Relaxed structures from a DFT study of the aqueous cleavage of the Si-O bond of Si(OH)F2-OSiH3 (a cluster model of SiO2) by OH⁻; 2 further explicit waters

They can include metastable forms and fragments. Learned potentials proposed many of the starting structures.

The reactants' complex (2 F, 9 H, 5 O and 2 Si atoms, charge -1, singlet), relaxed in B3LYP-D4 in a continuum of water:
18
pbc="F F F"
O 0.303 1.347 -0.98
Si 1.004 1.817 0.335
F 2.571 2.171 0.139
F 0.423 3.214 0.912
O 0.958 0.79 1.596
Si 0.405 -0.69 2.075
O -1.467 -2.064 -1.299
O 1.042 -1.011 -2.019
O -2.266 0.597 -0.856
H -1.865 -1.188 -1.097
H 0.812 -0.879 3.485
H -1.072 -0.739 1.967
H 1.003 -1.752 1.232
H -0.551 -1.824 -1.564
H 0.813 -0.118 -1.634
H 1.761 -1.345 -1.462
H -2.557 0.757 0.054
H -1.32 0.919 -0.883

The products' complex (2 F, 9 H, 5 O and 2 Si atoms, charge -1, singlet), relaxed in B3LYP-D4 in a continuum of water:
18
pbc="F F F"
O 0.439 -0.671 -1.287
Si -0.27 -1.675 -0.125
F 0.907 -2.908 -0.469
F -1.392 -0.447 0.195
O 0.619 1.888 -0.602
Si -0.817 2.704 -0.482
O 0.279 -1.571 1.465
O -1.519 -2.708 -0.54
O 1.52 0.93 1.961
H 1.221 -1.051 -1.713
H -1.77 2.263 -1.53
H -1.439 2.532 0.853
H -0.503 4.142 -0.671
H 0.978 -2.211 1.663
H 1.08 0.058 1.863
H 0.568 0.934 -0.894
H -1.214 -3.587 -0.806
H 1.313 1.379 1.118

An intermediate (2 F, 9 H, 5 O and 2 Si atoms, charge -1, singlet), relaxed in B3LYP-D4 in a continuum of water:
18
pbc="F F F"
O -0.332 1.29 0.843
Si -0.536 0.345 -0.538
F -2.044 1.114 -0.861
F 0.943 -0.433 -0.164
O 0.064 0.89 -1.997
Si 1.524 0.758 -2.74
O -0.864 -2.418 2.039
O 0.202 -0.056 3.182
O -1.293 -1.157 -0.459
H -1.058 1.914 0.989
H 2.61 1.368 -1.933
H 1.422 1.491 -4.026
H 1.871 -0.656 -3.03
H -1.025 -2.057 1.14
H 1.163 -0.095 3.301
H -0.468 -1.658 2.518
H -2.247 -1.11 -0.62
H 0.069 0.47 2.356
